{"compound": "C14H15NO", "space_group": "P-1", "method": "r2SCAN+rVV10", "calculated direct band gap [eV]": 3.70}
{"compound": "F12NaTl2V3", "space_group": "R-3m", "method": "hybrid DFT (HSE06)", "calculated direct band gap [eV]": 3.02, "calculated electronic band gap E_g with SOC included [eV]": 3.02}
{"compound": "Na2PtTeO6", "space_group": "P-31c", "method": "hybrid DFT (HSE06)", "calculated direct band gap [eV]": 4.00, "calculated electronic band gap E_g with SOC included [eV]": 3.90, "calculated smallest direct gap including spin–orbit coupling (SOC) [eV]": 3.90}
{"compound": "Tl2IrI2Br4", "space_group": "C2/m", "method": "hybrid DFT (HSE06)", "calculated direct band gap [eV]": 0.89}